According to HSE06-D3(BJ)//r2SCAN+rVV10, the etch step (*O)SiF3 + HCOOH(g) → *OH + SiF3(OCHO)(g) (HCOOH breaking the last Si-O back bond; once the site has reacted with 2 HF) on α-cristobalite SiO₂(101) slab terminated by 4.9 single Si–OH groups per nm² of surface (in-plane cell area of 1.63 nm²) (remark: not checked against measurements) has an adsorption energy E_ads before reaction (negative = exothermic) of -0.72 eV, an E(separated products) − E(separated reactants) of 0.60 eV, a ΔEr for the most favorable site identified (isolated reactants → isolated products) of 0.52 eV, a reaction energy from separated reactants to adsorbed products of -0.08 eV and a desorption energy of the gas-phase product of 0.68 eV. According to rev-vdW-DF2//r2SCAN+rVV10, the reaction Si-N-H* + TaCl5 → Si-N-TaCl4* + HCl (next cycle's ligand exchange; following N-H* + SiCl4 → N-SiCl3* + HCl and then N-SiCl3* + NH3 → N-SiCl2(NH2)* + HCl and then N-SiCl2(NH2)* + NH3 → N-SiCl(NH2)2* + HCl and then N-SiCl(NH2)2* + NH3 → N-Si(NH2)3* + HCl; the grafted Si is bonded to one NH of the surface) on (0001) surface of β-Si₃N₄ covered with NH₂ (6.0 nm⁻²) and NH (6.0 nm⁻²) (simulation cell of area 1.50 nm²) (remark: not checked against measurements) has an adsorption energy E_ads of the reactant (negative = exothermic) of -1.68 eV, an E(separated products) − E(separated reactants) of -0.59 eV, an E(separated products) − E(separated reactants) at the best site found of -0.71 eV, a reaction energy from isolated reactants to adsorbed products (before desorption) of -0.93 eV and a gaseous product desorption energy of 0.34 eV. At the r2SCAN+rVV10 level, the reaction SiH2Cl2(g) → SiH2Cl* + Cl* (dissociative adsorption) at two neighbouring rebonded atoms at a step's foot (bare Si and bare Si) on otherwise H-saturated Si(001)(2×1) containing rebonded SB steps (surface supercell of 4.73 nm²) (remark: not checked against measurements) shows an E_ads before reaction (negative = bound) of -0.35 eV and a reaction energy from separated reactants to product of -2.54 eV. At the RPBE//r2SCAN+rVV10 level, the reaction Si3H8(g) → Si3H7* + H* (dissociative adsorption) at two bonded surface atoms (bare Ge and bare Ge) on otherwise H-terminated Ge(110) (surface supercell of 1.36 nm²) (remark: not checked against measurements) shows an E_ads before reaction (negative = bound) of 0.33 eV and a reaction energy from separated reactants to product of -0.69 eV. According to ωB97M-V//r2SCAN+rVV10, the ligand transfer O* + Hacac → O-H* + acac*, which hands acac to a top La atom (originally bonded to 6 O) on adsorbate-free hexagonal La₂O₃(0001) surface (cell area 1.20 nm²) (remark: not checked against measurements) has an E_ads before reaction (negative = bound) of -1.18 eV and a reaction energy relative to the separated reactants of -1.98 eV. According to RPBE//r2SCAN+rVV10, the reaction CCTBA → CO* + C11H10Co2O5* (dissociative adsorption) on bare m-HfO₂(1̄11) (surface supercell of 1.31 nm²) (remark: not checked against measurements; a more strongly bound state lies off this path) has an E_ads before reaction (negative = bound) of 0.65 eV. At the RPBE//r2SCAN+rVV10 level, the ligand transfer F* + Al(CH3)3 → CH3* + AlF(CH3)2, which hands CH3 to a top Hf atom (originally bonded to 6 F; already with 1 CH3 in place of as many F) on HfF4(100) (1.52 nm² cell) (remark: not checked against measurements) shows an E_ads before reaction (negative = bound) of 0.15 eV, a reaction energy from the separated reactants to the adsorbed products, before desorption of 0.09 eV and an E_rxn for the most stable form of the surface found, isolated reactants to isolated products of 0.64 eV. At the HSE06-D3(BJ)//r2SCAN+rVV10 level, the etch step H(g) → H (on the site's own Si), with the surface's Si-Ge parted (the first reaction of H• near the Si-Ge back bond of (*Ge)(*GeCl)(*Si)SiCl) on Si₀.₅Ge₀.₅(100)(2×1) with one Cl per dimer atom (cell area 1.22 nm²) (remark: not checked against measurements; one random arrangement of the alloy) shows an E_ads before reaction (negative = bound) of -0.02 eV and a reaction energy relative to the separated reactants of -1.30 eV. At the r2SCAN+rVV10 level, the ligand transfer O* + Hacnac → O-H* + acnac* (acnac = 4-iminopent-2-en-2-olate), which hands acnac to a top Ga atom (originally bonded to 3 O) on bare (010) surface of β-Ga₂O₃ (cell area 1.37 nm²) (remark: not checked against measurements; the surface is metastable, as it has a lower form) shows an E_ads before reaction (negative = bound) of -2.64 eV, a reaction energy relative to the separated reactants of -3.04 eV and an E_product − E_reactants, with the surface in its lowest-energy form found of -3.94 eV. According to ωB97M-V//r2SCAN+rVV10, the reaction O-H* + TiCl4 → O-TiCl3* + HCl (first ligand exchange) on non-crystalline Al₂O₃ with 7.2 surface OH per nm² (surface supercell of 1.11 nm²) (remark: not checked against measurements; one patch of a glass that a learned potential made) has an E_ads before reaction (negative = bound) of -1.71 eV. At the HSE06-D3(BJ)//r2SCAN+rVV10 with a ωB97M-V cluster correction level, the reaction NH2(g) + H* → NH3(g) (abstraction by a radical) at a surface C atom on (0001̄) face of 4H-SiC terminated by hydrogen (simulation cell of area 0.98 nm²) (remark: not checked against measurements) shows an adsorption energy E_ads of the reactant (negative = exothermic) of -0.14 eV, an E(separated products) − E(separated reactants) of -0.36 eV, a reaction energy from isolated reactants to adsorbed products (before desorption) of -0.57 eV and a gaseous product desorption energy of 0.21 eV. According to r2SCAN+rVV10, the ligand transfer F* + TiCl4 → Cl* + TiFCl3, which hands Cl to a top Ga atom (originally bonded to 3 N and 3 F) on F-covered GaN(0001) having three F atoms for each four uppermost Ga (cell area 1.40 nm²) (remark: not checked against measurements; other bonds change too; the polar slab has an unscreened field) has an E_ads before reaction (negative = bound) of -2.59 eV, an E_rxn, isolated reactants to isolated products of -0.57 eV, a reaction energy from the separated reactants to the adsorbed products, before desorption of -2.05 eV and an E_des of the gaseous product of 1.49 eV.